Simulation summary

1. NaAlCrF6 in Imma: r²SCAN+U electron effective mass for density of states calculations 2.0 m₀, effective conduction band density of states (300 K) 7.2e+19 per cm³, spacing of the two lowest conduction bands in the spin channel of the CBM 0.31 eV, spin splitting between the conduction band edges 1.21 eV, hole effective mass m$_h$* 20 m₀, hole DOS mass m$_{dh}$ 13 m₀
2. tarapacaite (potassium chromate): r²SCAN electron effective mass for density of states calculations 8.0 m₀, effective conduction band density of states (300 K) 5.7e+20 per cm³, energy separation to the next conduction band 0.00 eV, hole effective mass m$_h$* 6.0 m₀, hole DOS mass m$_{dh}$ 6.4 m₀, 300 K effective density of valence-band states N$_V$ 4.1e+20 per cm³
3. triclinic AgBiP$_2$S$_6$ in P-1, no. 2: r²SCAN+rVV10 electron effective mass for density of states calculations 0.44 m₀, effective conduction band density of states (300 K) 7.3e+18 per cm³, energy separation to the next conduction band 0.91 eV, hole effective mass m$_h$* 2.0 m₀, hole DOS mass m$_{dh}$ 3.6 m₀, 300 K effective density of valence-band states N$_V$ 1.7e+20 per cm³
4. monoclinic Rb$_2$CoBr$_2$F$_2$ in C2/m, no. 12: r²SCAN+U+rVV10 electron effective mass for density of states calculations 15 m₀, effective conduction band density of states (300 K) 1.5e+21 per cm³, spacing of the two lowest conduction bands in the spin channel of the CBM 0.42 eV, spin splitting between the conduction band edges 1.10 eV, hole effective mass m$_h$* 7.5 m₀, hole DOS mass m$_{dh}$ 6.7 m₀
5. rhombohedral Pa$_2$O$_4$S in R-3m, no. 166: r²SCAN electron effective mass for density of states calculations 13 m₀, effective conduction band density of states (300 K) 1.1e+21 per cm³, energy separation to the next conduction band 0.04 eV, hole effective mass m$_h$* 0.97 m₀, hole DOS mass m$_{dh}$ 2.3 m₀, 300 K effective density of valence-band states N$_V$ 8.5e+19 per cm³
6. rhombohedral K$_4$PtAs$_2$ in R-3m, no. 166: r²SCAN+rVV10 electron effective mass for density of states calculations 1.6 m₀, effective conduction band density of states (300 K) 5e+19 per cm³, spacing of the two lowest conduction bands in the spin channel of the CBM 0.25 eV, hole effective mass m$_h$* 2.7 m₀, hole DOS mass m$_{dh}$ 4.6 m₀, 300 K effective density of valence-band states N$_V$ 2.5e+20 per cm³
7. ScUO4 in P21/c: r²SCAN+U electron effective mass for density of states calculations 2.9 m₀, effective conduction band density of states (300 K) 1.2e+20 per cm³, spacing of the two lowest conduction bands in the spin channel of the CBM 0.00 eV, hole DOS mass m$_{dh}$ 38 m₀, 300 K effective density of valence-band states N$_V$ 5.8e+21 per cm³, VB1–VB2 splitting in the spin channel of the VBM 0.00 eV
8. orthorhombic Nd$_3$MoO$_7$ in P2$_1$2$_1$2$_1$, no. 19: r²SCAN+U electron effective mass for density of states calculations 7.9 m₀, effective conduction band density of states (300 K) 5.6e+20 per cm³, spacing of the two lowest conduction bands in the spin channel of the CBM 0.00 eV, hole effective mass m$_h$* 7.0 m₀, hole DOS mass m$_{dh}$ 9.2 m₀, 300 K effective density of valence-band states N$_V$ 6.9e+20 per cm³
9. triclinic C$_{15}$H$_{19}$ClN$_2$OS in P-1, no. 2: r²SCAN+rVV10 electron effective mass for density of states calculations 3.9 m₀, effective conduction band density of states (300 K) 1.9e+20 per cm³, energy separation to the next conduction band 0.05 eV, hole DOS mass m$_{dh}$ 15 m₀, 300 K effective density of valence-band states N$_V$ 1.5e+21 per cm³, splitting of the top two valence bands 0.05 eV
10. rhombohedral ordered KGa$_{0.5}$Al$_{0.5}$F$_3$ in R-3, no. 148: r²SCAN electron effective mass for density of states calculations 1.6 m₀, effective conduction band density of states (300 K) 5.3e+19 per cm³, energy separation to the next conduction band 1.15 eV, hole effective mass m$_h$* 6.1 m₀, hole DOS mass m$_{dh}$ 18 m₀, 300 K effective density of valence-band states N$_V$ 1.9e+21 per cm³
11. tetragonal ordered BaSe$_{0.5}$S$_{0.5}$ in I4$_1$/amd, no. 141: r²SCAN+rVV10 electron effective mass for density of states calculations 0.88 m₀, effective conduction band density of states (300 K) 2.1e+19 per cm³, energy separation to the next conduction band 0.00 eV, hole effective mass m$_h$* 0.84 m₀, hole DOS mass m$_{dh}$ 2.8 m₀, 300 K effective density of valence-band states N$_V$ 1.2e+20 per cm³
12. SrY2Si3O10 in P21/m: r²SCAN electron effective mass for density of states calculations 0.49 m₀, effective conduction band density of states (300 K) 8.5e+18 per cm³, energy separation to the next conduction band 0.70 eV, hole effective mass m$_h$* 5.4 m₀, hole DOS mass m$_{dh}$ 6.0 m₀, 300 K effective density of valence-band states N$_V$ 3.7e+20 per cm³